Computed values

## uncovered Cu(111) compared with a SiOCH surrogate, methylated amorphous SiO2 carrying 2.8 Si-bound CH3 and 1.4 OH per nm², initial uptake of SiH2I2 after the inhibitor aniline (100 Pa; a full layer wherever it stays), precursor supplied at 10 Pa
transition-state theory on optB88-vdW//r2SCAN+rVV10 (no better than guessing on published processes) results
remark: r2SCAN+rVV10 missed its lab check on sticking probabilities; first steps on ideal surfaces, not a film's selectivity; one patch of a glass that a learned potential made; the slab may have a lower form; this approach missed its lab check on selectivity; uptake on SiOCH is rough
log10 of the uptake rate on Cu(111) over that on SiOCH (250 °C): 8.3
log10 of the uptake rate on Cu(111) over that on SiOCH (400 °C): 7.7
log10 of the uptake rate on Cu(111) over that on SiOCH (550 °C): 7.3